First-principles data

In3AlSb2As2 in C2, +1.6% biaxial strain in the (100) plane / MACE-MPA-0+D3(BJ) (machine-learned potential) / strain-induced change in total energy: 2.419 meV/atom / half-trace of the in-plane stress tensor (compression negative): 0.801 GPa
GeSiO4 in P321, +2% biaxial strain in the (0001) plane / rigid-ion Morse (force field) / strain-induced change in total energy: 6.019 meV/atom / half-trace of the in-plane stress tensor (compression negative): 2.520 GPa
TaMo in Cmmm, +1.5% biaxial strain in the (100) plane / EAM (force field) / strain-induced change in total energy: 7.594 meV/atom / half-trace of the in-plane stress tensor (compression negative): 4.841 GPa
RuCoNiGe6 in P3m1, +1.8% shear strain between [1-100] and [0001] / PET-MAD-S 1.6 (machine-learned potential) / strain-induced change in total energy: 0.523 meV/atom / shear component of the stress tensor: 0.621 GPa
4H-Ge in P63/mmc, -2.4% biaxial strain in the (0001) plane / PBE / strain-induced change in total energy: 13.49 meV/atom / half-trace of the in-plane stress tensor (compression negative): -3.978 GPa
LaScSi2O7 in C2, +2.4% biaxial strain in the (010) plane / PET-MAD-S 1.6+D3(BJ) (machine-learned potential) / strain-induced change in total energy: 10.77 meV/atom / half-trace of the in-plane stress tensor (compression negative): 5.722 GPa
Mg2CdHg3O6 in R3, +1% biaxial strain in the (0001) plane / PBEsol / strain-induced change in total energy: 0.884 meV/atom / half-trace of the in-plane stress tensor (compression negative): 0.940 GPa
GaBP2 in R3m, -3% biaxial strain in the (0001) plane / LAK / strain-induced change in total energy: 24.75 meV/atom / half-trace of the in-plane stress tensor (compression negative): -8.303 GPa
omeiite (OsAs2) in Pnnm, +1% biaxial strain in the (010) plane / MACE-MPA-0 (machine-learned potential) / strain-induced change in total energy: 4.081 meV/atom / half-trace of the in-plane stress tensor (compression negative): 3.753 GPa
SiGe in Cm, +3% uniaxial strain along [100], other dimensions held / Tersoff (force field) / strain-induced change in total energy: 8.996 meV/atom / axial stress under uniaxial loading (tensile positive): 4.038 GPa
RhNi2Cu2Al5 in Cm, +1.5% shear strain between [001] and [010] / PET-OMat-S (machine-learned potential) / strain-induced change in total energy: 0.567 meV/atom / shear component of the stress tensor: 0.881 GPa
19H-SiC, +0.75% biaxial strain in the (11-20) plane / PBEsol / strain-induced change in total energy: 1.939 meV/atom / half-trace of the in-plane stress tensor (compression negative): 4.038 GPa
Co4GeSi3 in R3, -1% uniaxial strain along [11-20] / SevenNet-0 (machine-learned potential) / strain-induced change in total energy: 0.752 meV/atom / axial stress under uniaxial loading (tensile positive): -2.160 GPa
PbBi2Se4, sheet, +3% uniaxial strain in its plane, at right angles to a shortest lattice vector, other dimensions held / PET-OMAD-S (machine-learned potential) / strain-induced change in total energy: 3.831 meV/atom / σ_2D (uniaxial, tensile positive): 1.919 N/m
W3MoSe8 in Imm2, -0.5% biaxial strain in the (001) plane / CHGNet 0.3.0+D3(BJ) (machine-learned potential) / strain-induced change in total energy: 0.280 meV/atom / half-trace of the in-plane stress tensor (compression negative): -0.487 GPa
bilayer Ruddlesden-Popper Sr3Mo2O7, +2% biaxial strain in the (001) plane, other dimensions held / RPBE (remark: doubtful) / strain-induced change in total energy: 10.41 meV/atom